Computed values

[r2SCAN meta-GGA] pentatitanium trisilicide (Ti5Si3) [No. 193], Na substituting for Ti (Na_Ti), most favorable crystallographically distinct site (remark: not checked against measurements): solution energy (against bulk Na and bulk Ti) = 2.92 eV